Simulation summary

* rock-salt LiBr [Fm-3m]: r²SCAN calculated electronic band gap 5.84 eV [experiment: band gap 7.6 eV (NaCl structure)]
* MgCd2S2Se(11-20) surface [No. 156], film thickness 4.2 Å: HSE06@PBE calculated electronic band gap 3.30 eV
* w-boron nitride: HSE03 calculated electronic band gap 6.27 eV [experiment: BN (phase not stated): band gap 6.4 eV (300 K, indirect)]
* indium arsenide, (110)-oriented slab, t ≈ 9 Å, outermost As atoms replaced with P: HSEsol calculated electronic band gap 1.54 eV